Calculated properties

| Compound | Case | Method | Remark | Result |
|---|---|---|---|---|
| BP (F-43m) with C on 3.12% of the P sites (1.3×10²¹ cm⁻³) | periodic array of neutral dopants, at the undoped r2SCAN lattice, no spin-orbit coupling | TASK on r2SCAN geometries | the same calculation in HSE06 missed its lab check | calculated energy gap change of the dopant-free host with an equal number of holes in a homogeneous neutralizing background 0.020 eV; optical mass of the pristine host at the same hole density with compensating jellium 0.374 m₀; unscreened free-carrier plasma energy of the dopant-free host under p-type jellium doping to the same carrier concentration 2.22 eV |
| Re-doped 2H-MoS2 (P63/mmc) with 4.17% of Mo sites substituted (7.7×10²⁰ cm⁻³) | bulk layered crystal, periodic array of neutral dopants, at the undoped r2SCAN+rVV10 lattice, no spin-orbit coupling | HSE06 on r2SCAN+rVV10 geometries | this method missed its lab check | calculated ΔE_g (undoped host, same electron density, jellium background) -0.004 eV |